Simulation summary

ScNi4Al8 (space group I4/mmm); r²SCAN; reflectivity at 450 nm 51 %; reflectivity at 550 nm 49 %; reflectivity at 633 nm 51 %; reflectivity at 650 nm 51 %
cubic AgFrH2 (space group #227); r²SCAN; valence-band separation Ev1 − Ev2 0.00 eV
hexagonal FeVB4 (space group #191); r²SCAN; EFG Vzz (B) 0.67 ×10²¹ V/m²; ηQ(B) 0.13; size of the B NMR quadrupolar coupling CQ 0.654 MHz; maximum boron nuclear quadrupole resonance (NQR) frequency 0.328 MHz
orthorhombic Al4CaSe7 (space group #31); r2SCAN+rVV10; bulk-to-shear modulus ratio 1.49; longitudinal wave speed cL 3.46 km s⁻¹; shear wave velocity 2.06 km s⁻¹; Debye sound velocity vD 2.28 km s⁻¹; Debye temperature (ΘD) 227 K; minimal lattice thermal conductivity (k_min) 0.47 W m-1 K-1
monoclinic Pb2Rb2S3 (space group #15); r2SCAN+rVV10; theoretical minimum direct energy gap 2.22 eV; theoretical band gap including spin-orbit coupling 1.84 eV
tetragonal ZnRh5Y2Ge2 (space group #127); r²SCAN; interband ε2 at 3 eV 11; interband ε2 at 5 eV 8.8
monoclinic HfMgK2S4 (space group #10); r2SCAN shifted to the HSE06 gap; refractive index extrapolated to infinite wavelength 2.25; high-frequency dielectric constant 5.08; real part of the complex refractive index at 589 nm 2.41; long-wavelength Δn 0.149; optical anisotropy Δn (589 nm) 0.259; threshold energy for direct absorption of 1 per micrometer 2.40 eV
tetragonal ZnRh3La2Sb4 (space group #115); r²SCAN; real permittivity ε′ at 633 nm 3.5; dielectric loss factor ε″ at 633 nm wavelength 14
orthorhombic Pd2Ca3Ge7 (space group #65); r²SCAN; formation enthalpy -0.48 eV per atom
tetragonal Ga3Rb2 (space group #139); r²SCAN; energy above hull (E_hull) 0.0 meV/atom; E_coh per atom 2.21 eV per atom; mass density 4.28 g/cm^3
triclinic C12H12AgK5N2O22S4 (space group #2); r2SCAN+rVV10; hole effective mass at 19° from the normal to the ab plane 13 m_0; hole effective mass at 31° from the normal to the bc plane 40 m_0
2H-NiAgO2 (space group #194); r2SCAN+U; DOS(EF) 0.33 per eV per atom
MgIn6Bi (space group C2/m); r²SCAN; reflectivity at 450 nm 79 %; reflectivity at 550 nm 79 %; reflectivity at 633 nm 78 %; reflectivity at 650 nm 78 %
K2Np3O8(TeO3)2 (space group P-1); r2SCAN+U; avg. Bader vol. (K) 20.0 Å³; avg. Bader vol. (Np) 14.3 Å³; avg. Bader vol. (Te) 21.2 Å³; avg. Bader vol. (O) 16.1 Å³
BaTiO3 (space group P21/m); r²SCAN; electron effective mass m* 3.00 m_0; vs measured: BaTiO3 (phase not stated): electron mass = 10 m_e (smallest effective mass, slightly oxygen-deficient)
monoclinic NbS (space group #8); r²SCAN; Fermi-level DOS projected onto Nb 4d orbitals (per eV per Nb atom) 0.31; Fermi-level DOS projected onto S 3p orbitals (per eV per S atom) 0.025
hexagonal ZnMg2 (space group #189); r²SCAN; formation enthalpy -0.07 eV per atom
orthorhombic PdKCsTe2 (space group #44); r2SCAN+rVV10; formation enthalpy -0.93 eV per atom
triclinic C10H18N2O7Zn (space group #2); r2SCAN+rVV10 shifted to the HSE06 gap; refractive index extrapolated to infinite wavelength 1.66; high-frequency dielectric constant 2.77; real part of the complex refractive index at 589 nm 1.69; long-wavelength Δn 0.244; optical anisotropy Δn (589 nm) 0.273; Abbe value 29
hexagonal Al2MnTi6 (space group #189); r²SCAN; largest spin magnetic moment in an atom-centered sphere 2.22 Bohr magnetons
trigonal Sn2AuPd3La2 (space group #156); r²SCAN; Pd–Sn nearest-neighbor distance 2.76 Å; Au–Sn nearest-neighbor distance 2.95 Å; La–Pd nearest-neighbor distance 2.97 Å
trigonal NiZn2Rb3F9 (space group #164); HSE; theoretical bandgap energy 6.32 eV
orthorhombic Pb4PoS3 (space group #38); r2SCAN+rVV10; formation enthalpy -0.53 eV per atom
NaTlNpCl5 (space group C2/c); r2SCAN+rVV10; cell volume per atom 31.0 Å3/atom